{"compound": "CaSe2", "space_group": "I4/mmm", "system": "+1% uniaxial strain along [001]", "method": "PBE+D3(BJ)", "wavenumber of the lowest-lying optical phonon at the Brillouin zone centre (negative if imaginary) [cm-1]": 15.20}
{"compound": "Mg2Cd", "space_group": "Fm-3m, cubic", "method": "PET-OMAD-S (machine-learned potential)", "wavenumber of the lowest-lying optical phonon at the Brillouin zone centre (negative if imaginary) [cm-1]": 174.0}